Simulation summary

At the r2SCAN meta-GGA level, Mg4ZrN4 (P-1) shows a degree of cancellation of the positive thermal expansivity contribution by negative-γ phonon modes at T = 300 K (r2SCAN meta-GGA) of 0.00 % and a r2SCAN full-QHA average linear CTE at 300 K of 8.6 ppm/K.